Computed values

According to GGA-PBEsol, BeCd3SeTe3 (space group Cm) has a formation enthalpy of -0.37 eV atom⁻¹.